DFT results

| Compound | Symmetry | Functional | ε$_d$ of occupied Cu states [eV] |
|---|---|---|---|
| cubic PdPtCu$_2$ | Fm$\bar{3}$m, no. 225 | r²SCAN | -2.11 |